Formula & Symmetry & System & Theory & Result & experiment \\
\hline
Mn$_{2}$O(AsO$_{4}$) & Pnnm & - & r2SCAN+U & magnetization M 0.00 μB/atom & - \\
EuAg12Cd11Ga12Te36 & Cm & (11-1) surface & r2SCAN+rVV10 & surface energy per unit area 0.46 J/m2 & - \\
SrTiSiO$_{5}$ & P2$_{1}$2$_{1}$2$_{1}$ & - & HSE06 & enthalpy of formation -3.10 eV/atom & - \\
Zr$_{5}$TiNi$_{6}$BAs$_{5}$ & P2$_{1}$/m & - & r2SCAN & average volume per atom 14.6 Å^3/atom & - \\
half-Heusler TiFeSb (110) & - & - & r2SCAN & work function 4.12 eV & - \\
Ti$_{6}$Ta$_{3}$Au$_{4}$C$_{6}$ & R3m & - & r2SCAN & enthalpy of formation -0.75 eV/atom & - \\
Ta$_{4}$BeB$_{7}$ & P6$_{3}$/mmc & - & r2SCAN & incompressibility 302 GPa & - \\
PdBi$_{2}$ & Pa-3 & treated as non-magnetic & r2SCAN & ρ 11.20 g/cm^3; atomisation energy per atom 3.06 eV/atom; density of states at the Fermi energy 0.369 per eV per atom & PdBi2 (froodite, C2/m): density 11.5 g/cm³ (synthetic, measured) \\
PdHf4As2Te4 & P2/m & - & r2SCAN & average volume per atom 23.9 Å^3/atom & - \\
CsAsO3 & Pbcm & - & r2SCAN+rVV10 & shear modulus G 17 GPa; E 44 GPa & - \\
Ti$_{6}$S$_{7}$ & Imm2 & - & r2SCAN+rVV10 & ρ 4.23 g/cm^3; atomisation energy per atom 5.51 eV/atom; density of states at the Fermi energy 0.195 per eV per atom & - \\
HfMo$_{2}$O$_{8}$ (hafnium molybdate) & P4/nnc & (101) surface plane & r2SCAN & ionization potential 8.98 eV & - \\
Hg$_{5}$Cd$_{12}$GeSe$_{6}$S$_{12}$ & Cm & - & r2SCAN+rVV10 & enthalpy of formation -0.56 eV/atom & - \\
La$_{2}$Pd & C2/m & - & r2SCAN & shear modulus G 16 GPa; E 42 GPa & - \\
NaW$_{2}$N$_{3}$ & P6$_{3}$/mmc & - & r2SCAN & enthalpy of formation -0.66 eV/atom & - \\
NiPt$_{3}$ & R-3m & - & r2SCAN & shear modulus G 73 GPa; E 199 GPa & - \\